Calculations on Zn substituting for Ni (site 5 of 5) in PtNi12Sb3 [P4/mmm] (4.17% Zn) with DFT (r2SCAN) yield a lattice parameter along the a axis of 3.676 Å, a c of 14.79 Å, an average nearest-neighbor distance at the 12-coordinate dopant site of 2.635 Å and a lattice volume change on a per-atom basis of 1.133 %.
Calculations on BaAgPb [#63] with DFT (PBEsol) yield a lattice parameter along the a axis of 4.922 Å, a lattice parameter b of 8.587 Å, a c of 9.032 Å, a density ρ of 7.872 g/cm3, a ⟨dNN⟩ of 3.111 Å and an average distance from Ag to its 3 nearest neighbors of 2.852 Å.
With DFT (r2SCAN), we obtain for ZnAl [#129] a lattice parameter along the a axis of 2.804 Å and a c of 7.720 Å.
With DFT (r2SCAN), we obtain for Sc2Cu2In [#127] a lattice parameter along the a axis of 7.181 Å, a c of 3.474 Å, a density ρ of 6.151 g/cm3, a ⟨dNN⟩ of 2.666 Å and a closest atom–atom distance of 2.507 Å.